Computed values

TiMo3S6Se2 (Pmm2, orthorhombic) | rVV10 | mean density of states in a window of roughly ±0.4 eV centred on E_F 0.399 states/eV per atom
(010) CsKZnSn surface (Ama2, orthorhombic), 12.3 Å slab | PBEsol | surface energy per unit area 0.40 J m⁻²